r²SCAN+rVV10 predicts that the reaction O-HfCl3* + N2H4 → O-HfCl2(NHNH2)* + HCl (co-reactant's ligand exchange; following O-H* + HfCl4 → O-HfCl3* + HCl; the grafted Hf is bonded to one O and one OH of the surface) on α-cristobalite SiO2(101) with 4.9 single silanols per nm² (1.63 nm² cell) (remark: not checked against measurements) has an adsorption energy before reaction (negative if bound) of -1.46 eV, an E_rxn (separated products vs. separated reactants) of 0.54 eV, an energy of the separated products relative to the separated reactants, at the best site found of 0.31 eV, an energy change from separated reactants to products still adsorbed on the surface of 0.19 eV and a desorption energy of the gas-phase product of 0.35 eV.
RPBE//r²SCAN+rVV10 predicts that the etch step (*Si)SiF3 + H2O2(g) → *Si(OH) + SiF3(OH)(g) (H2O2 breaking the last Si-Si back bond; once the site has reacted with 2 HF) on Si(111) with one H on each top Si atom (1.15 nm² supercell) (remark: not checked against measurements) has an adsorption energy before reaction (negative if bound) of 0.08 eV, a reaction energy at infinite separation of both reactants and products of -5.05 eV, a reaction energy with products still adsorbed, relative to the separated reactants of -4.96 eV and a desorption energy of the volatile product of -0.09 eV.